According to r²SCAN, a (0001) slab of trigonal BaPtTeO₆ (P312) has a valence band maximum below the vacuum level of 3.20 eV.
At the r²SCAN level, the (001) surface of scheelite-type CaMoO4 (I41/a) shows a valence band maximum below the vacuum level of 7.73 eV.
At the r²SCAN level, a (010) slab of orthorhombic TiSnO₄ (Cmmm) shows a valence band maximum below the vacuum level of 7.45 eV.
According to r²SCAN, the (100) surface of Zn2SiSe4 (I-4) has a valence band maximum below the vacuum level of 5.59 eV.
At the r²SCAN+rVV10 level, a (0001) slab of rhombohedral GaCrTe₃ (R3̄) shows a valence band maximum below the vacuum level of 5.18 eV.
According to r²SCAN, a (101̄4) slab of calcite-type gallium borate has a valence band maximum below the vacuum level of 7.78 eV.
At the r²SCAN+rVV10 level, a (0001) slab of trigonal Sr₂Bi₂Se₅ (P3̄m1) shows a valence band maximum below the vacuum level of 6.50 eV.
At the r²SCAN level, a (001) slab of orthorhombic calcium hafnate shows a valence band maximum below the vacuum level of 6.13 eV.
According to r²SCAN+rVV10, a (101̄2) slab of trigonal K₃I₂Br (P3̄m1) has a valence band maximum below the vacuum level of 5.83 eV.
At the r²SCAN level, a (010) slab of orthorhombic silicon monoselenide (SiSe) (Pmna) shows a valence band maximum below the vacuum level of 4.87 eV.
According to r²SCAN+rVV10, a (101̄0) slab of hexagonal ScAlCO (P6₃mc) has a valence band maximum below the vacuum level of 4.17 eV.
At the r²SCAN+U level, a (100) slab of cubic nickel orthotitanate (Ni₂TiO₄) (Fd3̄m) shows a valence band maximum below the vacuum level of 6.88 eV.